1. rhombohedral PtNb4 [R-3m, No. 166]: DFT (r2SCAN) density 10.86 g/cm³, mean distance to the nearest neighbour 2.772 Å, lattice constant a 4.632 Å, lattice constant c 14.00 Å, mean distance from the Nb site to its 14 nearest neighbours 3.010 Å